NiMgO2 [I41/amd], temperature: 300; r²SCAN+U (remark: without scattering by spins); phonon thermal conductivity κph in the direction where it is highest, from the Boltzmann equation with r2SCAN+U at 300 K 37.44 W m-1 K-1; r2SCAN+U BTE mean phonon thermal conductivity at 300 K neglecting phonon-isotope scattering 37.64 W m-1 K-1; r2SCAN+U phonon thermal conductivity in the a direction at 300 K from Boltzmann transport theory 37.44 W m-1 K-1; lattice contribution to the thermal conductivity along b at 300 K (Peierls–Boltzmann equation, r2SCAN with a Hubbard U correction) 37.44 W m-1 K-1; κph ∥ c (300 K, BTE, r2SCAN with Hubbard U) 34.96 W m-1 K-1